DFT results

Pd_i (intralayer) in free-standing monolayer 2H-WSe2
functional: rev-vdW-DF2
remark: the same atoms are lower as another defect; not checked against measurements
E^f[D^0] with fcc Pd as the Pd reservoir: 5.10 eV

a-InGaZnO (In:Ga:Zn = 4:2:3), Ga atom (bonded to 4 O; 3.58 Å from the defect) at interstitial H (charge -1; as a hydroxyl; nearest metals Zn at 2.3 Å, Zn at 2.3 Å, Zn at 2.5 Å, In at 2.7 Å and In at 3.1 Å)
functional: r2SCAN meta-GGA
remark: such values missed their lab check; a learned potential made the glass; it may ionize in a larger cell; metals trap two of the electrons, and in HSE06 such forms are almost never as stable as charge +1; the sign means little, as η is near 1
⁷¹Ga C_Q: 15.4 MHz
asymmetry parameter η of the electric field gradient tensor: 0.93